compound  space group  case  method  work function [eV]  experiment
MAX-phase Mo$_2$GaC (10-11)  -  terminated by Ga over Mo and C  r²SCAN  4.23  -
hexagonal Ni$_6$Si$_2$B (10-10)  P-62m, No. 189  terminated by Ni over Si  r²SCAN  5.02  -
orthorhombic Y$_3$InO (001)  Ama2, No. 40  terminated by Y over In  r²SCAN+rVV10  3.65  -
monoclinic BaIrO3  C2/m  (100) surface, ending in Ba over O  r²SCAN  2.97  -
hexagonal Zr$_3$Ni$_2$PdAl$_3$ (10-10)  P-62m, No. 189  terminated by ZrPdAl over Al  r²SCAN  4.41  -
Y2Fe2Si2C  C2/m  (20-1) surface, ending in Si over Fe  r²SCAN  4.86  -
tetragonal DyCr$_2$Si$_2$ (101)  I4/mmm, No. 139  terminated by a half layer of Dy over Cr  r²SCAN  2.92  -
tetragonal NbRh (001)  P4/mmm, No. 123  terminated by a half layer of Rh over Nb  r²SCAN  4.26  -
hexagonal ScRu$_6$P$_4$ (20-21)  P-6m2, No. 187  terminated by a half layer of P over Ru  r²SCAN  4.45  -
Ti$_2$InN MAX phase (10-10)  -  terminated by Ti$_2$In over Ti$_2$In  r²SCAN  3.85  -
SmBCO (Ba2SmCu3O7)  -  (0 1 0) face, terminated by Ba2SmO3 over Cu3O4  r²SCAN  2.25  -
trigonal Au$_3$In$_2$ (10-10)  P-3m1, No. 164  terminated by Au over AuIn  r²SCAN  4.62  -
β-Ta (001)  P4$_2$/mnm, No. 136  terminated by a half layer of Ta over 11 Ta  r²SCAN  3.92  Ta (Im-3m): work function 4.15 eV (single crystal, (001) face)
tetragonal TaNb$_2$Ir (100)  P4$_2$/mmc, No. 131  terminated by Nb$_2$Ir over Nb  r²SCAN  4.41  -
tetragonal TiMoN$_2$ (001)  P4/mmm, No. 123  terminated by TiN over MoN  r²SCAN  3.34  -
tetragonal Ho$_2$Cu$_2$In (110)  P4/mbm, No. 127  terminated by Cu over Ho$_2$Cu$_2$  r²SCAN  4.17  -
rhombohedral Sb$_{16}$Te$_3$ (0001)  R-3m, No. 166  terminated by Te over Sb  r²SCAN+rVV10  4.40  -
tetragonal MnCu$_3$ (101)  I4/mmm, No. 139  terminated by a half layer of Cu over Cu and Cu  r²SCAN  4.34  -
hexagonal Nb$_3$AlC$_2$ (10-10)  P6$_3$/mmc, No. 194  terminated by 0.5 Al (out of NbAl) over Nb (out of NbC), C (out of NbC), NbAl$_{0.5}$ (out of NbAl) and NbC  r²SCAN  3.95  -
hexagonal NbP (0001)  P-6m2, No. 187  terminated by a half layer of P over Nb  r²SCAN  5.45  -
monoclinic Pt$_4$AlSi$_3$ (011)  Pm, No. 6  terminated by 2 Si over 2 Pt  r²SCAN  4.90  -
tetragonal LaSe$_2$ (111)  P4/nmm, No. 129  terminated by La over Se  r²SCAN+rVV10  4.50  -
Nb3S4  P63/m  (10-10) surface, ending in S over S and S  r²SCAN  5.03  -
ZrTi4N  C2/c  (100) surface, ending in Ti over Ti and N  r²SCAN  3.53  -